Computed values

Task: estimate the r2SCAN meta-GGA result for interstitial H in amorphous In-Ge oxide (In:Ge = 5:1) (charge -1, as a hydroxyl whose O is bonded to In at 2.23 Å, In at 2.34 Å, In at 2.35 Å, with the next O 2.4 Å from H) (remark: a learned potential made the glass; this method's wavenumbers just missed their lab check).
Answer: harmonic ν(O-H) 3644 1/cm, bond length d(O-H) 0.972 Å and Bader charge of the hydrogen atom 0.60 e